DFT results

Calculations on B33 HfNi in Cmcm (r2SCAN structure, axes a < c < b) with r²SCAN with spin–orbit coupling yield an average carrier speed at the Fermi level of 4.14 ×10⁵ m/s. Calculations on Heusler ScPd2In in Fm-3m (r2SCAN structure) with LAK (remark: the lattice has imaginary phonons at 295 K in one or more functionals) yield an average carrier speed at the Fermi level of 7.04 ×10⁵ m/s. Calculations on ZrGeSb in P4/nmm (r2SCAN structure) with LAK yield an average carrier speed at the Fermi level of 7.61 ×10⁵ m/s. With r²SCAN, we obtain for CaRh2P2 in I4/mmm (r2SCAN structure) an average carrier speed at the Fermi level of 3.78 ×10⁵ m/s. Calculations on Zr2PbC in P6_3/mmc (r2SCAN structure) with PBEsol yield an average carrier speed at the Fermi level of 6.41 ×10⁵ m/s. Calculations on Heusler LuCu2In in Fm-3m (r2SCAN structure) with LAK yield an average carrier speed at the Fermi level of 7.79 ×10⁵ m/s. With HSE06, we obtain for Pt2Al in Pnma (r2SCAN structure, axes b < a < c) an average carrier speed at the Fermi level of 6.50 ×10⁵ m/s. With LAK, we obtain for Zr3O in R32 (r2SCAN structure) an average carrier speed at the Fermi level of 2.60 ×10⁵ m/s. Calculations on Li3Pd in Fm-3m (r2SCAN structure) with r²SCAN with spin–orbit coupling yield an average carrier speed at the Fermi level of 8.94 ×10⁵ m/s. Calculations on B2 LuAu in Pm-3m (r2SCAN structure) with LAK yield an average carrier speed at the Fermi level of 9.00 ×10⁵ m/s. Calculations on cubic Ti2C (r2SCAN structure) with PBEsol yield an average carrier speed at the Fermi level of 3.45 ×10⁵ m/s. With HSE06, we obtain for L10 PtCd (r2SCAN structure) an average carrier speed at the Fermi level of 14.2 ×10⁵ m/s. With HSE06, we obtain for WTe2 in Pmn21 (r2SCAN structure, axes a < b < c) (remark: without dispersion, so weakly bound layers or chains may lie too far apart; its Fermi surface is small, so slight doping could change this greatly; this method found a gap on its coarse mesh, which may be false) an average carrier speed at the Fermi level of 4.09 ×10⁵ m/s. Calculations on ZrTiTe4 in P2/m (r2SCAN structure, axes b < c < a) with HSE06 (remark: without dispersion, so weakly bound layers or chains may lie too far apart) yield an average carrier speed at the Fermi level of 5.00 ×10⁵ m/s. With r²SCAN with spin–orbit coupling, we obtain for Pd3Pb2Te2 in Pmmn (r2SCAN structure, axes a < c < b) an average carrier speed at the Fermi level of 5.71 ×10⁵ m/s. Calculations on LuPtSn in P-62m (r2SCAN structure) with PBEsol yield an average carrier speed at the Fermi level of 5.28 ×10⁵ m/s.